{"formula": "CoNbF6", "sg": "P-1, No. 2", "xc": "r2SCAN+U", "calculated bandgap [eV]": 0.71}
{"formula": "Ba3Ga4Ge2H4", "sg": "P3m1", "xc": "hybrid DFT (HSE06)", "calculated bandgap [eV]": 0.00}
{"formula": "CsCoS2", "sg": "Immm, No. 71", "xc": "r2SCAN+rVV10", "calculated bandgap [eV]": 0.35}
{"formula": "NbI3Br", "sg": "Cm, No. 8", "xc": "hybrid DFT (HSE06)", "calculated bandgap [eV]": 1.35}
{"formula": "BaH3BO4", "sg": "P63", "xc": "r2SCAN+rVV10", "calculated bandgap [eV]": 5.14}
{"formula": "MgHgSiS4", "sg": "I-4, No. 82", "xc": "r2SCAN+rVV10", "calculated bandgap [eV]": 2.15}
{"formula": "CaCeNi4Al2", "sg": "P-6m2", "xc": "DFT (r2SCAN)", "calculated bandgap [eV]": 0.00}
{"formula": "Pb2AuReO6", "sg": "P-1", "xc": "hybrid DFT (HSE06)", "calculated bandgap [eV]": 3.13}